Computed values

TASK run on Sn substituting for Ga, with H added, near the a-HfO2/a-InGa3Zn2O8 interface, 1.4 Å into the a-InGa3Zn2O8 from interface 1 (remark: one site in one model; a metastable level in HSE06; the glass itself may hold the carrier; the passivant doesn't stay bonded at the defect; the same calculation in HSE06 missed its lab check) finished: +1/0 trap level above the valence band edge of amorphous InGa3Zn2O8 = 2.14 eV
r2SCAN meta-GGA run on Ga vacancy decorated with 3 H near the a-Al2O3/a-InGa3Zn2O8 heterointerface, 2.2 Å into the a-InGa3Zn2O8 from interface 1 (remark: one site in one model; a metastable level in HSE06; the glass itself may hold the carrier; includes a wider rearrangement of the stack; the same calculation in HSE06 missed its lab check) finished: +2/+1 trap level above the valence band edge of amorphous InGa3Zn2O8 = 0.74 eV